## dangling bond of O3≡Si• type near the Si(001)/SiO₂ interface, 3.1 Å into the amorphous SiO2 from interface 1, total charge 0, reaction: Si• + H2O → Si-OH + H
LC-ωPBE + transition-state theory with a kT/h prefactor results
remark: one path at one site in one model; the bonds that change differ from those named; the released atom ends up bonded, not free; not checked against measurements
log10 of the zero-point-corrected reverse rate per second (at 125 °C): -8.0
log10 of the zero-point-corrected reverse rate per second (at 400 °C): 0.8

## Ir(111) surface with a 1/4 ML (2×2) oxygen overlayer in fcc hollow sites, N atom (bonded to H and 2 C, and to Ir of the surface; donating an H bond to O) of intact adsorbed HNEt2, adsorbate coverage of 0.98 per nm²
PBEsol ΔSCF on r²SCAN+rVV10 geometries results
remark: its lab check passed, but had no case like this
core-level N 1s binding energy (from the Fermi level, calibrated to one measured line): 399.43 eV

## reaction Rh(EtCp)(cod)* → Rh(cyclo[C(CHCH3)CHCHCHCH])(cod)* + H* on Rh(111) precovered with 10.2 H per nm², 1.57 nm² cell, cod: 1,5-cyclooctadiene
harmonic transition-state theory on RPBE//rev-vdW-DF2 results
remark: any barrier to entering the layer is left out; may be too fast, as any rise to the separated fragments isn't counted
log10 of the reaction probability per collision from the gas (300 °C, if the layer doesn't block it): -16.2

## homogeneous gas-phase protolytic reaction between SiHCl(OH)₂ and H₂O producing SiH(OH)₃ and HCl
ωB97M-V//ωB97X-D3(BJ) results
reaction enthalpy at 298 K: -10.4 kJ/mol
Gibbs energy of reaction at 100 °C and 1 bar: -7.7 kJ/mol
Gibbs energy of reaction at 200 °C and 1 bar: -7.1 kJ/mol
Gibbs energy of reaction at 300 °C and 1 bar: -6.5 kJ/mol
Gibbs energy of reaction at 400 °C and 1 bar: -6.1 kJ/mol

## the reaction Si3H8* → SiH3SiH2SiH2* + H* on Si/Ti-terminated Ti5Si3(0001)
harmonic transition-state theory on optB88-vdW//rev-vdW-DF2 results
remark: the same calculation in rev-vdW-DF2 missed its lab check on barriers; the program warned about an electronic state; it probably has a faster way to split
log10 of the forward rate constant in s⁻¹ (200 °C): 9.7
log10 of the forward rate constant in s⁻¹ (300 °C): 10.1
log10 of the forward rate constant in s⁻¹ (400 °C): 10.4
log10 of the reaction probability per collision from the gas (300 °C): 0.0

## a single Na adatom on Si(100)-(2×1), with one H on each dimer atom
r²SCAN+rVV10 results
remark: may depend on the cell and k-mesh
distance to the nearest H atom (at the easiest hop's saddle): 2.31 Å
height above the clean surface's outermost atom (at the easiest hop's saddle): -0.87 Å
Bader charge (at the easiest hop's saddle): 0.88 e
magnitude of its Hirshfeld spin moment (at the easiest hop's saddle): 0.00 μB

## Si dangling-bond defect of the Si_2O≡Si type near the interface of HfSiO₄ on Si(001), 0.6 Å into the Si from interface 2, the lower (001) face of Si against HfSiO4, total charge 0, reaction: Si-H + H′2 → Si-H′ + HH′
r²SCAN results
remark: one path at one site in one model; the same calculation in HSE06 missed its lab check
forward barrier: 2.04 eV
reverse barrier: 2.04 eV
reaction energy (final less initial state): -0.01 eV

## N on Te's site beside N on Te's site in the same plane in free-standing monolayer 2H-MoTe2
HSE results
remark: a lower bound, as the guest's own compounds aren't counted; not checked against measurements
formation energy when neutral (Mo-rich, with N from N2 gas): 1.37 eV
formation energy when neutral (Te-rich, with N from N2 gas): 2.37 eV

## monoclinic ZrO₂ in P2₁/c, substitutional fluorine impurity at the oxygen site next to a substitutional titanium impurity at the zirconium site, charge 0, spin 1/2, on the O site with 3 Zr at a mean 2.09 Å, about C1 symmetry, nucleus: O with 3 Zr at 2.15 to 2.27 Å and 1 Ti at 2.16 Å, 2.16 Å from the atom with the most spin
r²SCAN on HSE06 geometries results
remark: in a test radical the isotropic part was over 25% off the all-electron value
isotropic ¹⁷O hyperfine coupling a: 1.41 MHz
axial ¹⁷O hyperfine coupling b (A∥ = a + 2b): -1.66 MHz

## reaction Al(iPr-amd)(C2H5)* → Al(iPr-amd)* + C2H5* on Al/Cu-terminated η2-CuAl(001) (axes b < c < a), iPr-amd: N,N'-diisopropylacetamidinate
harmonic transition-state theory on r²SCAN+rVV10//rev-vdW-DF2 results
remark: the same calculation in rev-vdW-DF2 missed its lab check on barriers
log10 of the forward rate constant in s⁻¹ (200 °C): 4.0
log10 of the forward rate constant in s⁻¹ (300 °C): 6.2
log10 of the forward rate constant in s⁻¹ (400 °C): 7.7
log10 of the backward rate constant in s⁻¹ (300 °C, per site at unit coverages): 10.5

## Si₃H₈* → SiH₃SiHSiH₃* + H* on Mo₃Si(110), Si-terminated, 3.0 CO nm⁻² precoverage, A = 1.35 nm²
r²SCAN+rVV10//rev-vdW-DF2 results
remark: the same calculation in rev-vdW-DF2 missed its lab check on clean surfaces' barriers; it may split as it lands
activation barrier from the adsorbed reactant: 0.43 eV

## a-InGaZnO (In:Ga:Zn = 1:1:2), Zn atom (bonded to 4 O at 1.88 to 2.07 Å), non-defective cell, melt-quench realization 7
LAK on r²SCAN geometries results
remark: such values missed their lab check; a learned potential made the glass
quadrupole coupling C_Q of ⁶⁷Zn: 21.7 MHz